Computed values

bare cubic TaN(100), distorted, C atom (bonded to H, C and S, and to Ta of the surface; one of 2 alike) of intact adsorbed thiophene, coverage 0.65 per nm² | PBEsol ΔSCF on r²SCAN+rVV10 geometries (remark: its lab check passed, but had no case like this; the thin slab distorts; the surface is metastable, as it has a lower form; the slab is probably too thin, so it may be 0.4 eV off) | EB(C 1s) (EF = 0, calibrated to one experimental line) 284.70 eV
(100)-oriented Si0.5Ge0.5 with a bare surface (tilted dimers, p(2×2) superstructure), C atom (in C2H6N; bonded to 3 H and N; one of 2 alike) of reacted HfCp(NMe2)3 (split into C9H17HfN2 (on Ge) and C2H6N (on Si)), areal coverage of 0.82 per square nanometer | r²SCAN ΔSCF on r²SCAN+rVV10 geometries (remark: its lab check passed, but had no case like this; one random arrangement of the alloy; other products may be lower) | C 1s core ionization energy (relative to the vacuum level of the surface with no adsorbate, calibrated using one experimental peak) 290.26 eV
fluorinated monoclinic HfO2(-111), with 18.3 F per nm², C atom (bonded to 3 H and C) of intact adsorbed EtCOOH, coverage 0.76 per nm² | HSE06 ΔSCF on r²SCAN+rVV10 geometries (remark: its lab check passed, but had no case like this; the surface is metastable, as it has a lower form; a bond of the surface opens) | C 1s core ionization energy (relative to the vacuum level of the surface with no adsorbate, calibrated using one experimental peak) 291.03 eV
bare, unpassivated (100) TiN, C atom (bonded to 3 H and C) of intact adsorbed Si(nPr)(OMe)3, areal coverage of 0.56 per square nanometer | RPBE ΔSCF on r²SCAN+rVV10 geometries (remark: its lab check passed, but had no case like this; the hole is probably overscreened in this small cell) | EB(C 1s) (EF = 0, calibrated to one experimental line) 286.14 eV
hydroxylated wurtzite ZnO(0001), with 5.6 bridging OH per nm², C atom (in C4H10AlO; bonded to H, O and 2 C) of the adsorbed product of the step O-H* + AlMe2(OiPr) → O-AlMe(OiPr)* + CH4, coverage 0.92 per nm² | PBEsol ΔSCF on r²SCAN+rVV10 geometries (remark: its lab check passed, but had no case like this; the slab has an unscreened polarization field; the slab's own field lowers the top's lines by roughly 0.2 eV against the substrate's; the product may have lower forms) | C 1s core ionization energy (relative to the vacuum level of the surface with no adsorbate, calibrated using one experimental peak) 289.83 eV
clean Rh(111) surface, C atom (in a molecule with no bond to the surface; bonded to H, N and 2 C; one of 2 alike) of intact adsorbed SiH3(NiPr2), areal coverage of 1.01 per square nanometer | PBEsol ΔSCF on r²SCAN+rVV10 geometries (remark: its lab check passed, but had no case like this; at best metastable, as a reacted form is lower) | EB(C 1s) (EF = 0, calibrated to one experimental line) 284.98 eV
α-cristobalite SiO2(101) with 4.9 single silanols per nm², C atom (in a molecule with no bond to the surface; bonded to 3 H and O; one of 3 alike) of intact adsorbed PO(OMe)3, coverage 0.61 per nm² | HSE06 ΔSCF on r²SCAN+rVV10 geometries (remark: its lab check passed, but had no case like this) | C 1s core ionization energy (relative to the vacuum level of the surface with no adsorbate, calibrated using one experimental peak) 292.83 eV
Si3N4(0001) (β phase, NH2: 6.0 nm⁻², NH: 6.0 nm⁻²), C atom (in a molecule with no bond to the surface; bonded to 3 H and N; one of 10 alike) of intact adsorbed Ta(NMe2)5, areal coverage of 0.67 per square nanometer | PBEsol ΔSCF on r²SCAN+rVV10 geometries (remark: its lab check passed, but had no case like this) | C 1s core ionization energy (relative to the vacuum level of the surface with no adsorbate, calibrated using one experimental peak) 289.90 eV
bare zinc-blende ZnS(110), C atom (bonded to 2 O and C) of intact adsorbed acetic acid, areal coverage of 0.82 per square nanometer | r²SCAN ΔSCF on r²SCAN+rVV10 geometries (remark: its lab check passed, but had no case like this; less sure, as electrons probably drifted into a level that the hole pulls down) | C 1s core ionization energy (relative to the vacuum level of the surface with no adsorbate, calibrated using one experimental peak) 294.39 eV
(0001)-oriented AlN with three-quarters of a monolayer of fluorine atoms, referenced to the topmost aluminum layer, C atom (bonded to 2 O and C) of intact adsorbed acetic acid, areal coverage of 1.00 per square nanometer | r²SCAN ΔSCF on r²SCAN+rVV10 geometries (remark: its lab check passed, but had no case like this; the slab has an unscreened polarization field; the slab's own field lowers the top's lines by roughly 0.55 eV against the substrate's; a bond of the surface opens; less sure, as electrons probably drifted into a level that the hole pulls down) | C 1s core ionization energy (relative to the vacuum level of the surface with no adsorbate, calibrated using one experimental peak) 296.66 eV
bare anatase TiO2(101), C atom (bonded to 3 H and C; one of 2 alike) of intact adsorbed iPrOH, coverage 0.86 per nm² | r²SCAN ΔSCF on r²SCAN+rVV10 geometries | C 1s core ionization energy (relative to the vacuum level of the surface with no adsorbate, calibrated using one experimental peak) 290.31 eV
clean Mo(110) surface, C atom (in CH3Al; bonded to 3 H and Al) of reacted AlMeCl2 (split into CH3Al (on Mo) and 2 × Cl (on Mo)), areal coverage of 0.89 per square nanometer | RPBE ΔSCF on r²SCAN+rVV10 geometries (remark: its lab check passed, but had no case like this; other products may be lower; a charge-transfer final state, so the main line may lie higher) | EB(C 1s) (EF = 0, calibrated to one experimental line) 283.46 eV
clean Cu(111) surface, C atom (bonded to 3 H and N; one of 8 alike) of intact adsorbed Ti(NMe2)4, areal coverage of 0.67 per square nanometer | r²SCAN ΔSCF on r²SCAN+rVV10 geometries (remark: its lab check passed, but had no case like this) | EB(C 1s) (EF = 0, calibrated to one experimental line) 285.69 eV
Ru(0001) with 1 ML of H in fcc sites, C atom (in a molecule with no bond to the surface; bonded to 2 H, C and Al; one of 3 alike) of intact adsorbed AlEt3, areal coverage of 0.99 per square nanometer | PBEsol ΔSCF on r²SCAN+rVV10 geometries (remark: its lab check passed, but had no case like this) | EB(C 1s) (EF = 0, calibrated to one experimental line) 282.89 eV
pristine p(2×2)-reconstructed Ge(100) with buckled dimers, C atom (bonded to 3 H and S) of intact adsorbed MeSH, areal coverage of 0.78 per square nanometer | r²SCAN ΔSCF on r²SCAN+rVV10 geometries (remark: its lab check passed, but had no case like this; less sure, as electrons probably drifted into a level that the hole pulls down) | C 1s core ionization energy (relative to the vacuum level of the surface with no adsorbate, calibrated using one experimental peak) 290.53 eV
bare Ir(111), C atom (in C7H9; bonded to 3 H and C) of the adsorbed product of the step Ru(EtCp)2 → Ru(EtCp)* + EtCp*, coverage 0.98 per nm² | r²SCAN ΔSCF on r²SCAN+rVV10 geometries (remark: its lab check passed, but had no case like this; the product may have lower forms) | EB(C 1s) (EF = 0, calibrated to one experimental line) 284.42 eV
bare Pnma-NiSi(010) (shortest cell edge along b), C atom (in C3H10NSi; bonded to 3 H and Si; one of 3 alike) of reacted SiMe3(NHSiMe3) (split into C3H9Si (on Si) and C3H10NSi (on Si)), areal coverage of 0.44 per square nanometer | r²SCAN ΔSCF on r²SCAN+rVV10 geometries (remark: its lab check passed, but had no case like this; the thin slab distorts; the surface is metastable, as it has a lower form; other products may be lower; a charge-transfer final state, so the main line may lie higher) | EB(C 1s) (EF = 0, calibrated to one experimental line) 284.31 eV
hydroxylated hexagonal La2O3(0001) with a surface OH concentration of 10.0 × 10¹⁴ cm⁻², C atom (in CHO2; bonded to H and 2 O) of the adsorbed product of the step OH* + HCOOH → O2CH* + H2O, areal coverage of 0.83 per square nanometer | r²SCAN ΔSCF on r²SCAN+rVV10 geometries (remark: its lab check passed, but had no case like this; one of several forms of this termination; the surface is metastable, as it has a lower form; the product may have lower forms; a little less sure, as it converged slowly) | C 1s core ionization energy (relative to the vacuum level of the surface with no adsorbate, calibrated using one experimental peak) 292.55 eV
fluorinated bixbyite Y2O3(111) surface (3.1 bridging F/nm²), C atom (in C5HF6O2; bonded to 3 F and C; C-F 1.33 to 1.35 Å, C-C 1.54 Å) of reacted hexafluoroacetylacetone (enol) (split into C5HF6O2 (on Y) and H (on O)), areal coverage of 0.52 per square nanometer | r²SCAN ΔSCF on r²SCAN+rVV10 geometries (remark: its lab check passed, but had no case like this; other products may be lower; less sure, as electrons probably drifted into a level that the hole pulls down) | C 1s core ionization energy (relative to the vacuum level of the surface with no adsorbate, calibrated using one experimental peak) 297.46 eV
bare 4H-SiC(11-20), surface C atom (bonded to 3 Si, and to C of the adsorbate; 0.1 Å above the adsorbate-free surface's top heavy atom) beside intact adsorbed aniline, coverage 0.93 per nm² | HSE06 ΔSCF on r²SCAN+rVV10 geometries | C 1s core ionization energy (relative to the vacuum level of the surface with no adsorbate, calibrated using one experimental peak) 289.38 eV | C 1s binding energy shift relative to the substrate peak 1.49 eV
clean W(110) surface, C atom (in CO; bonded to O, and to 4 W of the surface) of the adsorbed product of the step Co(C5H5)(CO)* → Co(C5H5)* + CO* (earlier: CoCp(CO)2 dissociates at its bond to CO), areal coverage of 0.88 per square nanometer | PBEsol ΔSCF on r²SCAN+rVV10 geometries (remark: its lab check passed, but had no case like this; the product may have lower forms) | EB(C 1s) (EF = 0, calibrated to one experimental line) 284.94 eV
bare InAs(110), C atom (in C3H9Si; bonded to 3 H and Si; one of 3 alike) of the adsorbed product of the step SiMe3(NMe2) → SiMe3* + NMe2*, coverage 0.64 per nm² | r²SCAN ΔSCF on r²SCAN+rVV10 geometries (remark: its lab check passed, but had no case like this; the product may have lower forms) | C 1s core ionization energy (relative to the vacuum level of the surface with no adsorbate, calibrated using one experimental peak) 288.79 eV
TaC–monoclinic HfO2–TaC junction with all three layers (001)-oriented, C atom (bonded to 6 Ta at 2.18 to 2.24 Å; 3.1 Å from the defect's centre; 2.2 Å into the electrode from the electrode's outer plane) at a C vacancy (4.4 Å into the electrode from the electrode's outer plane) in a stack | PBEsol ΔSCF on r²SCAN geometries (remark: atoms' shifts narrowly missed their lab check; one small model of the interface; the stack has a lower, rebuilt form) | C 1s core-electron binding energy (CEBE) from the Fermi level, with one-line calibration to experiment 283.59 eV | C 1s core-level shift (CLS) referenced to the mean binding energy within the electrode in the absence of the defect 0.25 eV | initial-state contribution to the C 1s core-level shift relative to the mean line position inside the electrode without the defect 0.09 eV | contribution of final-state effects to the carbon 1s XPS shift from the mean peak position inside the electrode of the defect-free system 0.16 eV
monoclinic HfO2(001) between Ti3AlC(001) electrodes, C atom (bonded to 5 Ti at 2.01 to 2.13 Å; 2.1 Å from the defect's centre; 2.0 Å into the electrode from the electrode's outer plane) at a Ti vacancy (in the electrode's outer plane) in a stack | LAK ΔSCF on r²SCAN geometries (remark: atoms' shifts narrowly missed their lab check; one small model of the interface; atoms move off their sites; the stack's own moments are left out) | C 1s core-electron binding energy (CEBE) from the Fermi level, with one-line calibration to experiment 281.63 eV | C 1s core-level shift (CLS) referenced to the mean binding energy within the electrode in the absence of the defect -0.37 eV
clean Al(111) surface, C atom (bonded to O and 2 C) of intact adsorbed hexafluoroacetylacetone (enol), areal coverage of 0.91 per square nanometer | r²SCAN ΔSCF on r²SCAN+rVV10 geometries (remark: its lab check passed, but had no case like this) | EB(C 1s) (EF = 0, calibrated to one experimental line) 286.09 eV
Si(100)-(2×1):H with H–Si–Si–H dimers, C atom (in C9H17N2Zr; bonded to H, 2 C and Zr; one of 5 alike) of the adsorbed product of the step Si-H* + ZrCp(NMe2)3 → Si-Zr(C5H5)(NMe2)2* + HNMe2, areal coverage of 0.85 per square nanometer | HSE06 ΔSCF on r²SCAN+rVV10 geometries (remark: its lab check passed, but had no case like this; the product may have lower forms) | C 1s core ionization energy (relative to the vacuum level of the surface with no adsorbate, calibrated using one experimental peak) 289.80 eV
OH-terminated amorphous Al2O3 (7.2 OH nm⁻²), C atom (bonded to 2 H and 2 C) of intact adsorbed (3-aminopropyl)triethoxysilane, areal coverage of 0.45 per square nanometer | PBEsol ΔSCF on r²SCAN+rVV10 geometries (remark: its lab check passed, but had no case like this; one small patch, and a learned potential made the glass; the surface is metastable, as it has a lower form) | C 1s core ionization energy (relative to the vacuum level of the surface with no adsorbate, calibrated using one experimental peak) 290.26 eV
hydroxylated monoclinic ZrO2(-111) surface (4.5 bridging OH/nm²), C atom (bonded to H and 2 C; one of 4 alike) of intact adsorbed benzotriazole, areal coverage of 0.75 per square nanometer | r²SCAN ΔSCF on r²SCAN+rVV10 geometries (remark: its lab check passed, but had no case like this; at best metastable, as a reacted form is lower; a bond of the surface opens) | C 1s core ionization energy (relative to the vacuum level of the surface with no adsorbate, calibrated using one experimental peak) 290.01 eV
OH-terminated bixbyite In2O3(111) with a bridging OH density of 3.4 nm⁻², C atom (in C4H13N2Si; bonded to 3 H and N; one of 4 alike) of the adsorbed product of the step O-H* + SiH(NMe2)3 → O-SiH(NMe2)2* + HNMe2, areal coverage of 0.56 per square nanometer | PBEsol ΔSCF on r²SCAN+rVV10 geometries (remark: its lab check passed, but had no case like this; the product may have lower forms) | C 1s core ionization energy (relative to the vacuum level of the surface with no adsorbate, calibrated using one experimental peak) 290.07 eV
GaN(0001), with OH on three in four of the top Ga atoms and H2O on the rest, C atom (in C5HF6O2, which has no bond to the surface; bonded to O and 2 C; one of 2 alike) of reacted hexafluoroacetylacetone (enol) (split into C5HF6O2 (with no bond to the surface) and H (on O)), coverage 0.95 per nm² | PBEsol ΔSCF on r²SCAN+rVV10 geometries (remark: its lab check passed, but had no case like this; the slab has an unscreened polarization field; the surface is metastable, as it has a lower form; the slab's own field lowers the top's lines by roughly 0.2 eV against the substrate's; other products may be lower; less sure, as electrons probably drifted into a level that the hole pulls down) | C 1s core ionization energy (relative to the vacuum level of the surface with no adsorbate, calibrated using one experimental peak) 292.08 eV
bare InP(110), C atom (in CH3; bonded to 3 H, and to In of the surface) of the adsorbed product of the step AlMe3 → AlMe2* + Me*, coverage 0.68 per nm² | PBEsol ΔSCF on r²SCAN+rVV10 geometries (remark: its lab check passed, but had no case like this; the product may have lower forms) | C 1s core ionization energy (relative to the vacuum level of the surface with no adsorbate, calibrated using one experimental peak) 287.95 eV
bare CoSi2(111) slab whose topmost trilayer is Si–Co–Si, C atom (bonded to 3 H and N; C-N 1.44 Å) of intact adsorbed Al(NMe2)3, areal coverage of 0.91 per square nanometer | PBEsol ΔSCF on r²SCAN+rVV10 geometries (remark: its lab check passed, but had no case like this; the hole is probably overscreened in this small cell) | EB(C 1s) (EF = 0, calibrated to one experimental line) 285.16 eV